DFT results

[PBE+D3(BJ)] cubic K3Na4RbTe4 (space group P-43m) (remark: doubtful: it includes the strain energy of another functional's geometry): excess enthalpy over a mechanical mixture of F-43m RbNaTe and F-43m KNaTe = 1.161 meV per atom